| crystal | space group | method | result |
|---|---|---|---|
| Sc₆CO₅ | C2/m | r2SCAN meta-GGA | C46 16.4 GPa |
| Ba₂IrAuZn₆ | Fm3̄m | r2SCAN meta-GGA | C11 182 GPa; C12 10.0 GPa; C44 10.6 GPa |